C3N5Zr8 (#8) / RPBE / near-Fermi-level density of states (DOS, window half-width ≈ 0.4 eV) 0.271 states/eV per atom
Co2Fe3Pt (#164) / PBEsol / average volume per atom 11.9 A^3/atom